| Compound | System | Functional | Remark | Gibbs free energy of the reactant complex relative to the separated reactants at 25 °C [kJ/mol] | Relative Gibbs energy of intermediate 1 (adduct, 25 °C, separated reactants = 0) [kJ/mol] | Relative free energy of TS2 at 25 °C (Si-O bond formation, separated reactants taken as zero) [kJ/mol] | G(INT2, adduct) − G(separated reactants) at 25 °C [kJ/mol] | TS3 Gibbs energy vs. free reactants (3 H transfers, 25 °C) [kJ/mol] | ΔG(INT3, adduct) vs. separated reactants at 25 °C [kJ/mol] |
|---|---|---|---|---|---|---|---|---|---|
| Si–O bond cleavage in Si(OSiH3)F2-OSiH3 (a cluster model of SiO2) by aqueous F⁻ in the presence of NH4⁺ | with 3 extra water molecules treated explicitly, 1 mol L⁻¹ preassembled etchant, via an associative pathway | LC-ωPBE-D3(BJ)/SMD//B3LYP-D4 | this method missed its lab check | 20.7 | -0.5 | 28.7 | 13.5 | 42.8 | 34.9 |